Simulation summary

[revTPSS] LaYMo2B2N2 [P4mm]: density of states within about 0.2 eV of the Fermi level = 0.232 states/eV per atom
[PBEsol] Ti3RhAl3Sn2 [P-62m]: density of states within about 0.2 eV of the Fermi level = 1.092 states/eV per atom, shear modulus (Hill average) = 38.85 GPa, Young's modulus (Hill average) = 104.5 GPa, elastic constant C11 = 150.3 GPa, elastic constant C12 = 102.0 GPa, elastic constant C13 = 87.14 GPa
[r2SCAN+D3(BJ)-ATM] LaRu2GeP [I4mm], +2% biaxial strain in the (001) plane: density of states within about 0.2 eV of the Fermi level = 0.394 states/eV per atom, energy relative to the unstrained cell = 13.42 meV/atom, mean in-plane stress, positive in tension = 6.046 GPa
[LDA] YNi4Ga [Cmmm]: density of states within about 0.2 eV of the Fermi level = 0.535 states/eV per atom
[PBEsol] Nb2W3C2N3 [P-6m2]: density of states within about 0.2 eV of the Fermi level = 0.265 states/eV per atom, shear modulus (Hill average) = 219.2 GPa, Young's modulus (Hill average) = 548.3 GPa, elastic constant C11 = 643.3 GPa, elastic constant C12 = 233.2 GPa, elastic constant C13 = 186.6 GPa
[HSE06] SnPbGe2 [Pmc21]: density of states within about 0.2 eV of the Fermi level = 0.040 states/eV per atom
[r2SCAN] Ti2BN [Cmcm], +1.5% shear strain between [100] and [010]: density of states within about 0.2 eV of the Fermi level = 0.349 states/eV per atom, energy relative to the unstrained cell = 0.984 meV/atom, shear stress = 2.159 GPa
[PBEsol] NbMoN [P4/nmm]: density of states within about 0.2 eV of the Fermi level = 0.297 states/eV per atom, shear modulus (Hill average) = 174.1 GPa, Young's modulus (Hill average) = 440.3 GPa, elastic constant C11 = 557.9 GPa, elastic constant C12 = 223.2 GPa, elastic constant C13 = 173.1 GPa
[r2SCAN] TaW5Nb2 [I4/mmm], on the lattice of TaW5Mo2: density of states within about 0.2 eV of the Fermi level = 0.429 states/eV per atom
[WC] Zr5Mo [C2/m]: density of states within about 0.2 eV of the Fermi level = 1.332 states/eV per atom
[LDA] HfMoPt4 [Pmmm]: density of states within about 0.2 eV of the Fermi level = 0.572 states/eV per atom
[r2SCAN] Sc2HfNbGe2 [P-4m2], on the lattice of Sc2TiNbGe2: density of states within about 0.2 eV of the Fermi level = 0.714 states/eV per atom
[LDA (VWN)] InRh2NiC [P4/mmm], on the lattice of MgRh2NiC: density of states within about 0.2 eV of the Fermi level = 0.732 states/eV per atom, largest spin moment on one atom = 0.000 μB
[r2SCAN+rVV10] YSc3Zn4 [P4/mmm]: density of states within about 0.2 eV of the Fermi level = 0.827 states/eV per atom
[HSE12+SOC] NbTi2C2N [P3m1]: density of states within about 0.2 eV of the Fermi level = 0.230 states/eV per atom
[r2SCAN+rVV10] NbRuIrCo [Pmmm], -0.8% biaxial strain in the (001) plane: density of states within about 0.2 eV of the Fermi level = 0.773 states/eV per atom, mean Fermi velocity = 4.295 10⁵ m/s, energy relative to the unstrained cell = 2.648 meV/atom, mean in-plane stress, positive in tension = -3.936 GPa